Calculations on Agᵢ in beta-Si₃N₄ (space group P6₃/m, #176) (at the energy minimum of the migration path) with DFT-r2SCAN (remark: not checked against measurements) yield a lowest principal value of the force dipole tensor at defect charge q = +1, Fermi level at the top of the valence band (positive when it dilates the crystal) of 1.7 eV, a P2 (principal elastic dipole components ordered P1 ≤ P2 ≤ P3, positive = expansive), q = +1, EF = E_VBM of 8.8 eV and a maximum eigenvalue of the elastic dipole tensor Pij for q = +1 and EF = E_VBM (positive = expansive) of 8.8 eV.
Calculations on the Va_{O}-F_{O} complex in corundum (Al₂O₃) (at the energy minimum of the migration path) with DFT-HSE06 (remark: a rival form or path lies close; not checked against measurements) yield a lowest principal value of the force dipole tensor at defect charge q = +1, Fermi level at the top of the valence band (positive when it dilates the crystal) of -5.0 eV, a P2 (principal elastic dipole components ordered P1 ≤ P2 ≤ P3, positive = expansive), q = +1, EF = E_VBM of -1.8 eV and a maximum eigenvalue of the elastic dipole tensor Pij for q = +1 and EF = E_VBM (positive = expansive) of 5.7 eV.
Calculations on Tc on Ga's site in InGaZnO4 (space group P2/m) (with its cations ordered, in its lowest form at each charge) with DFT-r2SCAN (remark: the supercell may bias an open shell's anisotropy; not checked against measurements) yield a lowest principal value of the force dipole tensor at defect charge q = +1, Fermi level at the top of the valence band (positive when it dilates the crystal) of 3.8 eV, a P2 (principal elastic dipole components ordered P1 ≤ P2 ≤ P3, positive = expansive), q = +1, EF = E_VBM of 8.8 eV and a maximum eigenvalue of the elastic dipole tensor Pij for q = +1 and EF = E_VBM (positive = expansive) of 10.9 eV.
Calculations on B on C's site next to B on Si's site in 4H-SiC (space group P63mc) (in its lowest form at each charge) with DFT-HSE06 (remark: not checked against measurements) yield a lowest principal value of the force dipole tensor at defect charge q = -1, Fermi level at the top of the valence band (positive when it dilates the crystal) of -4.9 eV, a P2 (principal elastic dipole components ordered P1 ≤ P2 ≤ P3, positive = expansive), q = -1, EF = E_VBM of -2.4 eV and a maximum eigenvalue of the elastic dipole tensor Pij for q = -1 and EF = E_VBM (positive = expansive) of 2.0 eV.
Calculations on Inᵢ in A-La₂O₃ (at the energy minimum of the migration path) with DFT-r2SCAN (remark: a rival form or path lies close; not checked against measurements) yield a lowest principal value of the force dipole tensor at defect charge q = +1, Fermi level at the top of the valence band (positive when it dilates the crystal) of 13.7 eV, a P2 (principal elastic dipole components ordered P1 ≤ P2 ≤ P3, positive = expansive), q = +1, EF = E_VBM of 17.5 eV and a maximum eigenvalue of the elastic dipole tensor Pij for q = +1 and EF = E_VBM (positive = expansive) of 21.6 eV.
With DFT-r2SCAN, we obtain for Al on Si's site next to interstitial Na in diamond cubic Si (space group Fd-3m) (in its lowest form at each charge) a P_min (q = 0), lowest principal value of the elastic dipole tensor Pij (P > 0 for expansion) of 11.1 eV, a middle principal value of the elastic dipole tensor Pij at q = 0 (positive = expands the crystal) of 11.1 eV and a P1 in the 0 charge state (elastic dipole principal values ordered P1 ≥ P2 ≥ P3, positive for dilatation of the crystal) of 12.3 eV.
With DFT-HSE06, we obtain for Snᵢ in cuprite Cu₂O (at the energy minimum of the migration path) (remark: a rival form or path lies close; not checked against measurements) a lowest principal value of the force dipole tensor at defect charge q = +2, Fermi level at the top of the valence band (positive when it dilates the crystal) of 15.6 eV, a P2 (principal elastic dipole components ordered P1 ≤ P2 ≤ P3, positive = expansive), q = +2, EF = E_VBM of 15.9 eV and a maximum eigenvalue of the elastic dipole tensor Pij for q = +2 and EF = E_VBM (positive = expansive) of 19.6 eV.
Calculations on Naᵢ in m-HfO₂ (at the energy minimum of the migration path) with DFT-r2SCAN (remark: a rival form or path lies close; not checked against measurements) yield a lowest principal value of the force dipole tensor at defect charge q = +1, Fermi level at the top of the valence band (positive when it dilates the crystal) of 2.7 eV, a P2 (principal elastic dipole components ordered P1 ≤ P2 ≤ P3, positive = expansive), q = +1, EF = E_VBM of 11.0 eV and a maximum eigenvalue of the elastic dipole tensor Pij for q = +1 and EF = E_VBM (positive = expansive) of 14.0 eV.
Calculations on Va_{O} in rutile SnO₂ (most stable configuration of each charge state) with DD-r²SCAN (remark: not checked against measurements) yield a P_min (q = 0), lowest principal value of the elastic dipole tensor Pij (P > 0 for expansion) of -5.0 eV, a middle principal value of the elastic dipole tensor Pij at q = 0 (positive = expands the crystal) of -1.5 eV and a P1 in the 0 charge state (elastic dipole principal values ordered P1 ≥ P2 ≥ P3, positive for dilatation of the crystal) of 4.0 eV.
Calculations on interstitial Na in HfZrO4 (space group Pc) (an ordered alloy, in the lowest form on its migration path) with DFT-HSE06 (remark: a rival form or path lies close; not checked against measurements) yield a lowest principal value of the force dipole tensor at defect charge q = +1, Fermi level at the top of the valence band (positive when it dilates the crystal) of 13.6 eV, a P2 (principal elastic dipole components ordered P1 ≤ P2 ≤ P3, positive = expansive), q = +1, EF = E_VBM of 13.7 eV and a maximum eigenvalue of the elastic dipole tensor Pij for q = +1 and EF = E_VBM (positive = expansive) of 20.5 eV.
With RPBE, we obtain for Zr_{Al} in theta-CuAl₂ (space group I4/mcm, #140) (remark: not checked against measurements) a lowest principal value of the force dipole tensor (positive when it dilates the crystal) of -0.5 eV, an intermediate eigenvalue of the elastic dipole tensor (positive for lattice expansion) of 3.1 eV and an elastic dipole tensor, max. principal value (> 0 for expansion) of 8.6 eV.
Calculations on S_{Mo} in Mo with RPBE (remark: the same calculation in PBEsol missed its lab check) yield a lowest principal value of the force dipole tensor (positive when it dilates the crystal) of -4.3 eV, an intermediate eigenvalue of the elastic dipole tensor (positive for lattice expansion) of -3.7 eV and an elastic dipole tensor, max. principal value (> 0 for expansion) of -3.7 eV.
With DD-r²SCAN, we obtain for Ta on Ga's site in β-Ga2O3 (space group C2/m) (in its lowest form at each charge) (remark: not checked against measurements) a lowest principal value of the force dipole tensor at defect charge q = +2, Fermi level at the top of the valence band (positive when it dilates the crystal) of 5.6 eV, a P2 (principal elastic dipole components ordered P1 ≤ P2 ≤ P3, positive = expansive), q = +2, EF = E_VBM of 8.3 eV and a maximum eigenvalue of the elastic dipole tensor Pij for q = +2 and EF = E_VBM (positive = expansive) of 10.4 eV.
Calculations on a vacancy of Ti in alpha-Ti (space group P63/mmc) (in the lowest form on its migration path) with DFT-r2SCAN (remark: the same calculation in PBEsol missed its lab check) yield a lowest principal value of the force dipole tensor (positive when it dilates the crystal) of -6.9 eV, an intermediate eigenvalue of the elastic dipole tensor (positive for lattice expansion) of -3.8 eV and an elastic dipole tensor, max. principal value (> 0 for expansion) of -3.8 eV.
Calculations on the Fᵢ-N_{Ge} complex in Ge (most stable configuration of each charge state) with DFT-HSE06 yield a P_min (q = 0), lowest principal value of the elastic dipole tensor Pij (P > 0 for expansion) of -12.5 eV, a middle principal value of the elastic dipole tensor Pij at q = 0 (positive = expands the crystal) of -11.2 eV and a P1 in the 0 charge state (elastic dipole principal values ordered P1 ≥ P2 ≥ P3, positive for dilatation of the crystal) of 13.2 eV.
Calculations on Va_{Ga} in GaP (most stable configuration of each charge state) with DD-r²SCAN (remark: not checked against measurements) yield a lowest principal value of the force dipole tensor at defect charge q = -1, Fermi level at the top of the valence band (positive when it dilates the crystal) of -6.4 eV, a P2 (principal elastic dipole components ordered P1 ≤ P2 ≤ P3, positive = expansive), q = -1, EF = E_VBM of -6.3 eV and a maximum eigenvalue of the elastic dipole tensor Pij for q = -1 and EF = E_VBM (positive = expansive) of -1.0 eV.
With DFT-r2SCAN, we obtain for Va_{Al} in AlN (most stable configuration of each charge state) (remark: not checked against measurements) a lowest principal value of the force dipole tensor at defect charge q = -1, Fermi level at the top of the valence band (positive when it dilates the crystal) of -3.3 eV, a P2 (principal elastic dipole components ordered P1 ≤ P2 ≤ P3, positive = expansive), q = -1, EF = E_VBM of 7.7 eV and a maximum eigenvalue of the elastic dipole tensor Pij for q = -1 and EF = E_VBM (positive = expansive) of 11.4 eV.
With DD-r²SCAN, we obtain for C on O's site next to interstitial H in monoclinic ZrO2 (space group P21/c) (in its lowest form at each charge) (remark: not checked against measurements) a lowest principal value of the force dipole tensor at defect charge q = -1, Fermi level at the top of the valence band (positive when it dilates the crystal) of 5.8 eV, a P2 (principal elastic dipole components ordered P1 ≤ P2 ≤ P3, positive = expansive), q = -1, EF = E_VBM of 9.8 eV and a maximum eigenvalue of the elastic dipole tensor Pij for q = -1 and EF = E_VBM (positive = expansive) of 12.8 eV.
With DD-r²SCAN, we obtain for Ni on Zn's site in wurtzite ZnO (space group P63mc) (in its lowest form at each charge) (remark: not checked against measurements) a P_min (q = 0), lowest principal value of the elastic dipole tensor Pij (P > 0 for expansion) of -0.9 eV, a middle principal value of the elastic dipole tensor Pij at q = 0 (positive = expands the crystal) of -0.3 eV and a P1 in the 0 charge state (elastic dipole principal values ordered P1 ≥ P2 ≥ P3, positive for dilatation of the crystal) of 1.3 eV.
With DFT-HSE06, we obtain for Ca_{In} in bixbyite In₂O₃ (space group Ia3̄, #206) (most stable configuration of each charge state) (remark: not checked against measurements) a lowest principal value of the force dipole tensor at defect charge q = -1, Fermi level at the top of the valence band (positive when it dilates the crystal) of 5.0 eV, a P2 (principal elastic dipole components ordered P1 ≤ P2 ≤ P3, positive = expansive), q = -1, EF = E_VBM of 6.5 eV and a maximum eigenvalue of the elastic dipole tensor Pij for q = -1 and EF = E_VBM (positive = expansive) of 6.5 eV.
With DFT-HSE06, we obtain for Wᵢ in GaN (most stable configuration of each charge state) (remark: not checked against measurements) a lowest principal value of the force dipole tensor at defect charge q = +3, Fermi level at the top of the valence band (positive when it dilates the crystal) of 17.8 eV, a P2 (principal elastic dipole components ordered P1 ≤ P2 ≤ P3, positive = expansive), q = +3, EF = E_VBM of 30.7 eV and a maximum eigenvalue of the elastic dipole tensor Pij for q = +3 and EF = E_VBM (positive = expansive) of 30.8 eV.
With DD-r²SCAN, we obtain for the O_{C}-O_{C} complex in cubic diamond (C) (most stable configuration of each charge state) a lowest principal value of the force dipole tensor at defect charge q = +2, Fermi level at the top of the valence band (positive when it dilates the crystal) of -2.0 eV, a P2 (principal elastic dipole components ordered P1 ≤ P2 ≤ P3, positive = expansive), q = +2, EF = E_VBM of -2.0 eV and a maximum eigenvalue of the elastic dipole tensor Pij for q = +2 and EF = E_VBM (positive = expansive) of 27.7 eV.
With DFT-r2SCAN, we obtain for the Va_{B}-C_{N} complex in c-BN (most stable configuration of each charge state) (remark: not checked against measurements) a lowest principal value of the force dipole tensor at defect charge q = -1, Fermi level at the top of the valence band (positive when it dilates the crystal) of -3.3 eV, a P2 (principal elastic dipole components ordered P1 ≤ P2 ≤ P3, positive = expansive), q = -1, EF = E_VBM of 7.7 eV and a maximum eigenvalue of the elastic dipole tensor Pij for q = -1 and EF = E_VBM (positive = expansive) of 14.7 eV.
With DFT-HSE06, we obtain for B_{Si} in sinoite (Si₂N₂O) (most stable configuration of each charge state) (remark: not checked against measurements) a lowest principal value of the force dipole tensor at defect charge q = -1, Fermi level at the top of the valence band (positive when it dilates the crystal) of -7.1 eV, a P2 (principal elastic dipole components ordered P1 ≤ P2 ≤ P3, positive = expansive), q = -1, EF = E_VBM of -6.1 eV and a maximum eigenvalue of the elastic dipole tensor Pij for q = -1 and EF = E_VBM (positive = expansive) of -5.4 eV.